Compound	Symmetry	Functional	Remark	Energy of mixing from Ta3MnRu2 and Mo3MnRu2 in the P4/mmm structure [meV/atom]
TaMo2MnRu2	I4/mmm	HSE06	doubtful: it includes the strain energy of another functional's geometry	204.4